DFT results

Task: estimate the DFT-HSE06 result for As at the O position (AsO) in OZn.
Answer: As–Zn nearest-neighbour bond length for charge -1 2.26 Å and off-center displacement of As (charge state -1) 0.07 Å